DFT results

Task: estimate the HSE06 result for B5N4P in Imm2, orthorhombic.
Answer: calculated maximum gap around the Fermi energy 1.360 eV and calculated E_LUMO − E_HOMO 1.360 eV

Q: What does HSE06 give for MgCd2ZnTe4 in Cm, monoclinic?
A: The harmonic average of the effective mass of holes over crystal directions is 0.302 m_0.

Task: estimate the HSE06+D3 result for a 2D sheet of MoSSe in R3m, rhombohedral (2-layer) (remark: doubtful).
Answer: ionisation energy 5.1 eV

Task: estimate the PBEsol result for Fe2Ir in Cmcm, orthorhombic (remark: not the ground state; doubtful).
Answer: density of states within about 0.2 eV of the Fermi energy 1.165 states/eV per atom, max. atomic spin moment m_s 0.969 μB and DOS spin polarization near E_F 2.78 %

Task: estimate the r2SCAN result for Ta4Ga2C in Pbam, orthorhombic.
Answer: a 7.214 angstrom, unit cell dimension b 9.911 angstrom, lattice constant c 3.077 angstrom, density ρ 13.21 g/cm3, mean nearest-neighbour distance 2.322 angstrom and shortest interatomic distance 2.159 angstrom

Q: What does HSE06 give for Pb3Sn2S3Se2(100) in I4mm, tetragonal (8.4 Å thick layer)?
A: The calculated minimum direct band gap is 1.464 eV.

Q: What does PBEsol+DMFT give for Zr2FeSi2(010) in C2/m, monoclinic (5.8 Å thick layer)?
A: The largest long-lived d-shell local moment in the paramagnetic state is 1.902 μB and the maximum equal-time d-shell moment is 2.307 μB.

Q: What does HSE06 give for Ba2Mn3As2O2(100) in I4/mmm, tetragonal (5.9 Å thick layer) (remark: not the ground state; doubtful: it includes the strain energy of another functional's geometry)?
A: The specific surface energy is 0.8 J/m2.